Calculated properties

With PBEsol, we obtain for the band of the O-H stretch of weakly hydrogen-bonded OH bonded to Si (3 modes per cell) at the reacting site before the step O-HfBr3* + H2O → O-HfBr2(OH)* + HBr (earlier: HfBr4 binds at O-H and loses Br as HBr) on alpha-cristobalite SiO2 (101) surface carrying 4.9 × 10¹⁴ single silanols/cm² (1.6 nm² cell) (remark: such values missed their lab check in r2SCAN+rVV10) a harmonic wavenumber (intensity-weighted mean) of 3582 cm-1.